DFT results

DFT (LDA) run on CuPRu (space group F-43m), lattice fixed to that of RuPdP finished: N(E) within ~0.2 eV of E_F = 0.521 states/eV per atom, mean carrier speed at the Fermi energy = 5.946 10⁵ m/s